We ran hybrid DFT (HSE06) on tetragonal Cu2SrO2 (space group I41/amd, no. 141) and found that its calculated band gap is 3.19 eV. As measured, it has a band gap of 3.3 eV (298 K).
When orthorhombic CsHO (space group Cmc21, no. 36) (-1.5% biaxial strain in the (001) plane) is calculated with DD-r2SCANH, the calculated band gap is 7.53 eV.